Calculated properties

Crystal  Symmetry  System  Method  Average lateral strain [%]
hexagonal GaBNAs  P6̄m2, hexagonal  uniaxial [112̄0] strain of +2%  PBE+D3(BJ)  -0.475
Na3LiS4  P-6m2  -3% uniaxial strain along [0001]  PBEsol  0.500